First-principles data

amorphous oxide of Ga and Zn in the atomic ratio 2:1, Ga atom (bonded to 4 O; 3.05 Å from the defect) at an O vacancy holding two H (charge 0; as two H on metals; the missing O was bonded to 2 Ga and 1 Zn; nearest metals Ga at 1.7 Å, Zn at 1.8 Å, Ga at 2.1 Å, Ga at 3.0 Å and Ga at 3.3 Å) by HSE06 on r2SCAN geometries (remark: such values missed their lab check; a learned potential made the glass) => C_Q(⁷¹Ga) -22.3 MHz
Mo(CH2CHCHCH2) adsorbed on Mo(110) precovered with 8.0 O per nm², 1.12 nm² cell by optB88-vdW//rev-vdW-DF2 (remark: the same calculation in rev-vdW-DF2 missed its lab check on clean surfaces) => reaction energy of formation from solid molybdenum, gaseous CH$_{4}$ and gaseous H$_{2}$ 4.35 eV
InAlP2 (space group P-4m2), Ni on Al's site by r²SCAN => number of unpaired electrons in the 0 charge state 3, number of unpaired electrons in the -1 charge state 2, number of unpaired electrons in the -2 charge state 1, Ni local moment for q = 0 (PAW sphere) 1.28 μ_B, Ni local moment for q = -1 (PAW sphere) 1.22 μ_B, Ni local moment for q = -2 (PAW sphere) 0.70 μ_B
aminated monoclinic HfO2(001), with 3.8 bridging NH2 and 3.8 bridging OH per nm², surface Hf atom (bonded to 6 O; 1.7 Å below the adsorbate-free surface's top heavy atom) beside reacted O3 (split into HO2 (with H from the slab, on Hf) and H2NO (with NH2 from the slab, with no bond to the surface)), coverage 0.95 per nm² by r2SCAN+rVV10 (remark: the surface is metastable, as it has a lower form; other products may be lower) => minimum bond distance r$_{min}$(Hf–O) 1.98 Å, longest Hf–O bond 2.21 Å
six-coordinate site of α-AlF$_{3}$(01$\bar{1}$2), top Al atom (originally bonded to 6 F) carrying 1 I (the surface has 1 F fewer), surface area of 1.92 nm² per cell by r2SCAN+rVV10 => Bader charge on Al 2.60 e, outward displacement of the Al atom -0.02 Å, shortest surface bond of the Al atom 1.83 Å, number of unbroken bonds between the Al atom and the surface 5
Si (space group #227), interstitial K at the perfect screw dislocation, Burgers vector 1/2⟨110⟩, line along ⟨110⟩, core structure: glide set, reconstructed with a double period, one defect per 15.4 Å of line by HSE06 on r2SCAN geometries (remark: not checked against measurements) => lowest-formation-energy charge state in the dislocation core, E$_{F}$ at midgap 1 e, most stable charge state in the bulk with the Fermi level at mid-gap 1 e, bulk defect level (+1/-1) above E$_{v}$ 0.87 eV
reaction Al(CH3CH(CH2)CH3)2(CH3O)* → Al(CH3CH(CH2)CH3)2* + CH3O* on Al-terminated D023-ZrAl3(110) by harmonic transition-state theory on rev-vdW-DF2 (remark: this method missed its lab check on barriers) => base-10 logarithm of the forward reaction rate constant in s⁻¹ at 200 °C 5.8, base-10 logarithm of the forward reaction rate constant in s⁻¹ at 300 °C 7.1, base-10 logarithm of the forward reaction rate constant in s⁻¹ at 400 °C 8.1, base-10 logarithm of the per-site reverse rate constant in s⁻¹ at 300 °C and unit coverages 6.9, log10 of the reactive sticking probability at 300 °C 0.0
Hf$_{0.5}$Zr$_{0.5}$O$_{2}$ (polar orthorhombic Pca2₁) doped with Al on 12.5% of the cation sublattice and charge-balanced by vacancies on 3.12% of O sites, epitaxially strained to the (001) plane of the polar phase at 0% biaxial strain, in its own lowest-energy orientation, single Hf$_{14}$Zr$_{14}$Al$_{4}$O$_{62}$ SQS by HSE06 on r2SCAN+rVV10 geometries (remark: not checked against measurements; a more distorted form of the stress-free polar phase is lower; the best-oriented polar phase is strongly distorted) => HOMO energy relative to the polar Pca2_1 film, anion-aligned 0.00 eV, ΔE$_{C}$ relative to the polar Pca21 film (aligned at the anions) 0.00 eV
single Al adatom on monolayer h-BN under 3% of biaxial tension by r2SCAN+rVV10 (remark: this method missed its lab check on barriers) => surface migration energy by the hopping mechanism, easiest direction 0.074 eV
first transition state in the aqueous oxidation of the Si-Ge bond of Si(OH)3-Ge(SiH3)3 (a cluster model of SiGe) by peracetic acid, 3 further explicit waters, etchant at 1 mol/L, multistep oxidation; at this point: Si-O forms and H transfer by B3LYP-D4/C-PCM => interatomic distance r(Si-Ge) for the bond to the departing group 2.399 Å, imag. freq. (abs. value) 169 cm^-1, d(Si–O) of the forming bond 2.267 Å, angle between the incoming and leaving groups at the reaction center 79 degrees
interstitial Y atom in a-SiOₓ (x = 1.5), in charge state +1, E$_{F}$ = (E$_{VBM}$ + E$_{CBM}$)/2, averaged over the most favourable site per cell by DD-PBE0 on r2SCAN geometries (remark: not checked against measurements; the glass is a bond-switching model; the glass settled further in some cells) => E$_{sol}$ vs. isolated Y atom -3.90 eV
clean (110) surface of GaAs, C atom (bonded to F and 2 C; one of 2 alike) of intact adsorbed hexafluorobutadiene, surface concentration Γ = 0.74 nm⁻² by PBEsol ΔSCF on r2SCAN+rVV10 geometries (remark: not checked against measurements; less sure, as electrons probably drifted into a level that the hole pulls down) => C 1s binding energy shift with respect to C bonded to 2 C and F in the free C$_{4}$F$_{6}$ molecule -2.24 eV